- indium monophosphide, defect pair of selenium at the phosphorus position and a vacant indium site: HSE06 (remark: Se_P–v_In can rearrange into a lower defect) E(0/−) - E_VBM 0.43 eV, E_CBM - E(0/−) 0.92 eV, E(−/2−) - E_VBM 0.70 eV, E_CBM - E(−/2−) 0.65 eV
- zirconium(IV) silicate (I4_1/amd), silicon self-interstitial: DD-RSH-CAM (remark: further charges may be stable) E(4+/2+) - E_VBM 5.26 eV, E_CBM - E(4+/2+) 2.76 eV, E(2+/0) - E_VBM 5.83 eV, E_CBM - E(2+/0) 2.19 eV, E(0/2−) - E_VBM 6.54 eV, E_CBM - E(0/2−) 1.48 eV